First-principles data

When orthorhombic LiGaSe2 is calculated with r2SCAN, the elastic constant (C11) is 68.2 GPa, the elastic constant (C12) is 31.0 GPa, the elastic constant (C13) is 20.8 GPa, the elastic constant (C22) is 57.0 GPa, the elastic constant (C23) is 22.9 GPa and the elastic constant (C33) is 75.5 GPa.
We ran r²SCAN+rVV10 and r²SCAN on tetragonal Ga4 Ge1 Sb2 Te1 (I-42m) and found that its elastic constant (C11) is 87.0 GPa, its elastic constant (C12) is 40.0 GPa, its elastic constant (C13) is 39.5 GPa, its elastic constant (C33) is 88.4 GPa, its elastic constant (C44) is 43.2 GPa and its elastic constant (C66) is 43.2 GPa.
When ZnSc2GeO6 (R3) is calculated with r2SCAN, the elastic constant (C15) is -0.1 GPa.
When orthorhombic As2 Ca1 Sr1 Zn1 (Cmc21) is calculated with r²SCAN+rVV10 and r²SCAN, the elastic constant (C44) is 28.7 GPa, the elastic constant (C55) is 41.2 GPa and the elastic constant (C66) is 49.1 GPa.